Simulation summary

## AlNb₄O₁₀ (P4₂/mnm, no. 136)
DFT-r2SCAN results
bulk modulus B: 245 GPa

## MgScZrN₃ (Imm2, no. 44)
DFT-r2SCAN results
bulk modulus B: 203 GPa

## MgMnB₄ (Pbam, no. 55)
DFT-r2SCAN results
bulk modulus B: 193 GPa

## K2Li10Ca7B48F12 (P4/mmm), no spin
r2SCAN+rVV10 results
bulk modulus B: 103 GPa